compound	space group	functional	result
monoclinic IrGaCl₆	No. 5	r²SCAN+SOC	valence-band spin splitting 25 meV; VB spin-splitting coefficient α 0.21 eV Å; conduction-band spin splitting 31 meV
Zn2In2Bi	P4/mbm	r²SCAN	enthalpy of formation 0.12 eV/atom